| Formula | Space group | Case | Functional | Remark | Result |
|---|---|---|---|---|---|
| Sr$_2$MgS$_2$I$_2$ | No. 139 | - | MACE-MPA-0 (machine-learned potential) | - | second-order elastic constant C$_{44}$ 10.06 GPa; maximum zone-centre phonon frequency ω$_{max}$ of the modelled cell 357.9 cm^-1; isotropic Poisson ratio (VRH) 0.292; longitudinal sound velocity v$_l$ (polycrystalline) 3.769 km/s; transverse acoustic velocity v$_T$ in polycrystalline form 2.041 km/s; Debye temperature (elastic) 218.5 K |
| Y3Si | Pnma | - | r2SCAN+rVV10 | - | mean density of states in a window of roughly ±0.4 eV centred on E$_F$ 1.095 states/eV per atom |
| Fe-Co-Ni compound FeCoNi | No. 62 | - | MEAM (force field) | without LO-TO splitting | ω$_{max}$(Γ) 307 cm^-1 |
| In$_4$Ga$_2$As$_3$Sb$_3$ | No. 6 | - | DFT (LDA) | - | mean density of states in a window of roughly ±0.4 eV centred on E$_F$ 0.081 states/eV per atom |
| Ta-Au-Al compound Ta$_2$AuAl | No. 99 | - | DFT-HSE06 | - | mean density of states in a window of roughly ±0.2 eV centred on E$_F$ 0.378 states/eV per atom; Fermi velocity averaged over the Fermi surface 5.278 10⁵ m/s |
| La-Fe compound LaFe | No. 166 | (11$\bar{2}$0) slab, slab thickness = 3.9 Å | DFT-PBEsol | - | theoretical band gap 0.0 eV |
| InGa$_5$P$_3$As$_3$ | No. 25 | Ge atom occupying an As lattice site (site 1 of 2), 1 of 6 replaced | r2SCAN+D3(BJ)-ATM | - | energy of substitution 1.5 eV |
| strontium gallium silicide SrGa$_2$Si$_2$ | No. 164 | (11$\bar{2}$0) slab, slab thickness = 8.4 Å | DFT-r2SCAN | - | EA 3.2 eV |
| manganese cobalt germanide MnCoGe | No. 194 | - | DFT-HSE06 | - | theoretical band gap 0.0 eV |
| AgTlI2 | I4/mcm | (100) surface, 4.1 Å film | DFT-PBEsol | - | theoretical minimum direct energy gap 1.971 eV |
| Nb-Ni compound Nb$_2$Ni | No. 129 | - | DFT-PBEsol | - | mean density of states in a window of roughly ±0.4 eV centred on E$_F$ 0.900 states/eV per atom |
| Zr-Zn compound Zr$_2$Zn$_3$ | No. 127 | (100) slab, slab thickness = 9.7 Å | DFT-HSE06 | doubtful: it includes the strain energy of another functional's geometry | surface formation energy 1.8 J/m² |
| Ti3RhCo8 | P2/m | - | DFT-r2SCAN | doubtful | formation energy per atom -0.3 eV per atom |
| WPt9In2 | P4/mmm | - | AM05 | - | mean density of states in a window of roughly ±0.4 eV centred on E$_F$ 0.515 states/eV per atom |
| lanthanum copper oxide La$_4$Cu$_2$O | No. 139 | (100) slab, slab thickness = 4.9 Å | SevenNet-0 (machine-learned potential) | - | surface formation energy 0.5 J/m² |
| Nb6RuAu | Pm-3 | neutral Au-on-Ru antisite, 32-atom cell | DFT-PBEsol | - | mean density of states in a window of roughly ±0.4 eV centred on E$_F$ 0.911 states/eV per atom |
| barium magnesium sulfide BaMgS$_2$ | No. 62 | (001) slab, slab thickness = 20.7 Å | HISS | - | theoretical minimum direct energy gap 3.687 eV |
| Mg-Ru-Ni-Al compound MgRuNiAl | No. 216 | neutral Mg antisite on the Ni site, 32-atom supercell, elemental reference states | optB86b-vdW | doubtful: it includes the strain energy of another functional's geometry | E$_f$ 1.1 eV |
| Y-Au-Zn compound Y$_2$AuZn$_7$ | No. 115 | neutral vacancy on the Y sublattice, supercell of 30 atoms | DFT-PBEsol | - | mean density of states in a window of roughly ±0.4 eV centred on E$_F$ 0.518 states/eV per atom |
| V-Pd compound V$_3$Pd$_4$ | No. 65 | Pt atom occupying a Pd lattice site (15-fold site), 1 of 16 replaced | DFT-r2SCAN | - | mean density of states in a window of roughly ±0.4 eV centred on E$_F$ 0.857 states/eV per atom |
| Ta3W5 | P4/mmm | (110) surface, 9.0 Å film | DFT-r2SCAN | - | WF 4.8 eV |
| ScSi$_2$TaO$_8$ | No. 82 | neutral Ta antisite on the Si site (site 1 of 2), supercell of 24 atoms | DFT-r2SCAN | - | average nearest-neighbor outward relaxation at the defect site 0.202 angstrom; maximum change in position of a host atom 0.209 angstrom |
| ordered Ta$_{1.5}$Nb$_{1.5}$In | No. 107 | - | HISS | - | mean density of states in a window of roughly ±0.4 eV centred on E$_F$ 0.419 states/eV per atom; enthalpy of mixing ΔH$_{mix}$ from the P4/mmm end members Ta$_3$In and Nb$_3$In -4.377 meV atom⁻¹ |
| Mg-Mn-Au compound MgMnAu$_2$ | No. 225 | (110) slab, slab thickness = 4.5 Å | DFT-PBEsol | - | mean density of states in a window of roughly ±0.2 eV centred on E$_F$ 0.614 states/eV per atom; electron spin polarization in an energy window around E$_F$ -45.25 % |